DFT results

Crystal & System & Method & Remark & Stable charge state q for EF anywhere in the InP band gap [e] \\
\hline
interstitial H near the Al2O3/InP(001) interface, the InP being In-terminated & 4.4 Å into the amorphous Al2O3 from interface 1, the upper cation-terminated (001) face of InP against Al2O3, bonded to 1 O at charge +1, bonded to 2 Al at charge -1 & HISS & one site in one model; shallow levels aren't counted; its depth differs with its charge & 1 \\
near-interfacial In DB backed by one O and two P in the HfO2/InP(001) heterostructure (In-terminated substrate) & within InP at 1.0 Å from interface 2, formed by HfO2 and the lower InP(001) surface ending in a cation plane & r²SCAN & one site in one model; shallow levels aren't counted & 1 \\